garnet-type Li₃Nd₃W₂O₁₂ / r²SCAN / bulk modulus B0: 135 GPa
GaPO4 in I-4 / r²SCAN with spin–orbit coupling / hole-band spin splitting: 0.00 meV / spin-splitting energy ΔE (CB): 0.00 meV
Ta₂FeRh₉ in P4/mmm / r²SCAN / Fe magnetic moment: 3.42 Bohr magnetons
YPt5Sn2 in Immm / r²SCAN / Re εr at 633 nm wavelength: -0.13 / imaginary dielectric function ε2(633 nm): 19